Computed values

| crystal | space group | system | theory | remark | result |
|---|---|---|---|---|---|
| zinc-blende GaAs | - | As-site N neighboring an As vacancy, total magnetic moment 0 μB for q = +3 and 1 μB for q = +2 | HSE06 hybrid DFT | one charge is never the lowest (negative U); such barriers missed their lab check, and real ones can be far lower | classical capture barrier from the configuration-coordinate curves (hole capture at charge +2) 0.02 eV; Marcus capture barrier (hole capture at charge +2) 0.01 eV |
| loss of one H atom from adsorbed CHCHCH to the surface, forming CHCHC* and H*, on Al-terminated NiAl(100) | - | - | harmonic transition-state theory on rev-vdW-DF2 | this method missed its lab check on barriers | log10 of the forward rate constant in s⁻¹ (200 °C) -6.8; log10 of the forward rate constant in s⁻¹ (300 °C) -3.3; log10 of the forward rate constant in s⁻¹ (400 °C) -0.8; log10 of the backward rate constant in s⁻¹ (300 °C, per site at unit coverages) 4.3 |
| initially bare hexagonal La2O3(0001), after replacing 5.8 O per nm² by 2 Br each | - | 1.20 nm² cell | r2SCAN+rVV10 | a rebuilt layer, which a real surface needn't reach | number of broken back bonds in the cell 15 |
| BaTiO$_3$ in the perovskite structure with 4 Sr and 4 Zr substituting for Ba and Ti, respectively, per 8 f.u. | - | single SQS, zero stress, space group P1, pseudocubic axes with a ≤ b ≤ c | DFT-LDA | not checked against measurements; the cell is polar, so this may be a frozen ferroelectric's response; includes local shifts around the defects | ionic polarization from formal charges 12.4 μC/cm² |
| corundum (Al$_2$O$_3$) | - | Al-site Ge neighboring Al-site Zr, q = -2 | r2SCAN meta-GGA | - | Bader charge of O (mean over 3 atoms 2.0 Å from the defect's centre) -1.53 e; Bader charge of O (mean over 3 atoms 2.6 Å from the defect's centre) -1.61 e; Bader charge of Al (mean over 3 atoms 3.2 Å from the defect's centre) 2.52 e; Bader charge of O (mean over 3 atoms 3.3 Å from the defect's centre) -1.62 e; Bader charge of Al (one atom 3.9 Å from the defect's centre) 2.43 e; Bader charge of O (one atom 4.2 Å from the defect's centre) -1.70 e |
| wurtzite GaN | P63mc | Si on Ga's site next to Zn on Ga's site, charge 0, C1 symmetry, local vibrational mode: the 5th highest of 8, mostly of atoms other than the defect's Si, in a phonon gap | r2SCAN meta-GGA | its lab check passed, but had no case like this | isotope shift of the harmonic wavenumber (³⁰Si in place of ²⁸Si at the defect's Si) -0.6 cm-1; isotope shift of the harmonic wavenumber (¹⁵N in place of ¹⁴N at an N 1.74 Å from the defect's Si) -9.4 cm-1 |
| In-Ga-Zn oxide (amorphous, 3:2:1 metal atomic ratio) | - | O atom (bonded to 1 In and 2 Ga; 3.78 Å from the defect) at an O vacancy (charge 0; the missing O was bonded to 1 In, 1 Ga and 1 Zn; nearest metals Zn at 1.6 Å, Ga at 1.6 Å, In at 2.2 Å, Ga at 3.2 Å and Ga at 3.7 Å) | r2SCAN meta-GGA | such values missed their lab check; a learned potential made the glass | quadrupole coupling C_Q of ¹⁷O 5.32 MHz; field-gradient asymmetry η 0.38 |
| aqueous cleavage of the Si-Ge bond of SiH-Ge at a corner of a ten-atom cage cut from silicon and capped with H, as on a (111) face, with Si elsewhere (a cluster model of SiGe) by F⁻ | - | explicit solvation by 3 further H2O, 1 mol dm⁻³ etchant, by an associative mechanism | ωB97M-V/SMD//B3LYP-D4 | this method missed its lab check | electronic energy of the reactant complex relative to the separated reactants -27.1 kJ/mol; electronic energy of the first transition state relative to the separated reactants (Si-F forms) -15.2 kJ/mol; electronic energy of the first intermediate relative to the separated reactants (adduct) -26.1 kJ/mol; electronic energy of the second intermediate relative to the separated reactants (with the bond broken and a new group on the center) 3.6 kJ/mol; electronic energy of the third intermediate relative to the separated reactants (with the bond broken and a new group on the center) 6.6 kJ/mol; electronic energy of the fourth transition state relative to the separated reactants (H transfer) 39.1 kJ/mol |